r2SCAN+rVV10 run on amorphous Si3N4 with 4.3 NH2 and 4.3 NH per nm², reaction N-H* + HfCl4 → N-HfCl3* + HCl at a full inhibitor layer of butylamine (bound by BuNH2 → C4H11N*; 1.7 per nm²), less one molecule per cell,, 1.16 nm² cell (remark: not checked against measurements; from a constrained structure, not a true saddle; its edge-sharing tetrahedra may be unusually reactive; one patch of a glass that a learned potential made; the products lie above the transition state; the slab has a lower form) finished: transition-state energy (relative to the separated reactants) = -1.69 eV, shift of the transition-state energy by the inhibitor (inhibited less uninhibited surface, each at its best site) = -0.40 eV
r2SCAN+rVV10 run on SiO2 (amorphous, densified), reaction Si-O + HF → Si-F + H-O of one molecule with one Si-O bond, for one representative 1.63 Å Si–O bond, attacked Si coordinated by 4 O, leaving O by 2 Si, Si–O–Si angle 131° (remark: barely checked against measurements; the glass is a bond-switching model; probably about 0.2 eV too low, to judge by coupled cluster on molecules; the highest of 2 saddles) finished: transition-state energy (relative to the free gas and the empty glass) = 1.00 eV, activation barrier (from the molecule's lowest state beside the bond) = 1.42 eV
r2SCAN+rVV10 run on pristine Ru(0001), reaction Ru(chd)(CO)3 → Ru(chd)(CO)2* + CO* (Ru(chd)(CO)3 = tricarbonyl(1,3-cyclohexadiene)ruthenium) at a full inhibitor layer of 3-hexyne (bound by hexyne → C6H9* + ½ H2; 3.2 per nm²), 1.57 nm² of surface per supercell (remark: not checked against measurements; a higher saddle may lie on the way; from a constrained structure, not a true saddle) finished: transition-state energy (relative to the separated reactants) = 0.97 eV, activation barrier (from the adsorbed state) = 1.50 eV, shift of the transition-state energy by the inhibitor (inhibited less uninhibited surface, each at its best site) = 5.03 eV
rev-vdW-DF2//r2SCAN+rVV10 run on pristine W(110), reaction Zr(NMe2)4 → C8H23N4Zr* + H* (by C-H scission; Zr(NMe2)4 = tetrakis(dimethylamido)zirconium) at a full inhibitor layer of aniline (bound by aniline → C6H6N* + ½ H2; 2.0 per nm²), 1.48 nm² of surface per supercell (remark: not checked against measurements) finished: transition-state energy (relative to the separated reactants) = -0.31 eV, shift of the transition-state energy by the inhibitor (inhibited less uninhibited surface, each at its best site) = 2.90 eV, reaction energy (from the separated reactants to the adsorbed products) = -1.17 eV